According to r2SCAN + transition-state theory, H interstitial in amorphous In-Ti-O (In:Ti = 5:1) (mean over samples) (remark: a learned potential made the glass; the activation energy is too high, to judge by measurements on In-Ga-Zn oxides) has an Ea of defect diffusion in charge state +1, 100–400 °C of 1.25 eV.
According to HISS + transition-state theory with r2SCAN prefactors, H at an interstitial site in a-SnO2 (156-atom sample no. 6) (remark: a learned potential made the glass; the activation energy is too high, to judge by measurements on In-Ga-Zn oxides) has an Ea of defect diffusion in charge state +1, 100–400 °C of 1.40 eV and a log10 of the diffusion prefactor in cm²/s (charge +1, 100 to 400 °C) of -2.5.
According to HSE06 + transition-state theory with r2SCAN prefactors, H at an interstitial site in amorphous In-Sn-Zn oxide (In:Sn:Zn = 4:1:1 at. ratio) (150-atom sample no. 3) (remark: a learned potential made the glass; the activation energy is too high, to judge by measurements on In-Ga-Zn oxides) has an Ea of defect diffusion in charge state +1, 100–400 °C of 1.24 eV and a log10 of the diffusion prefactor in cm²/s (charge +1, 100 to 400 °C) of -0.8.
According to HSE06 + transition-state theory with r2SCAN prefactors, H interstitial in amorphous In-Ge-O (In:Ge = 5:1) (155-atom sample no. 1) (remark: a learned potential made the glass; the activation energy is too high, to judge by measurements on In-Ga-Zn oxides) has an Ea of defect diffusion in charge state +1, 100–400 °C of 0.77 eV and a log10 of the diffusion prefactor in cm²/s (charge +1, 100 to 400 °C) of -2.2.
According to HSE06 (relaxed in HSE06) + transition-state theory with r2SCAN prefactors, interstitial H in amorphous In2O3 (in cells of 150 atoms) (150-atom sample no. 6) (remark: a learned potential made the glass; the activation energy is too high, to judge by measurements on In-Ga-Zn oxides) has an Ea of defect diffusion in charge state +1, 100–400 °C of 1.47 eV and a log10 of the diffusion prefactor in cm²/s (charge +1, 100 to 400 °C) of -0.4.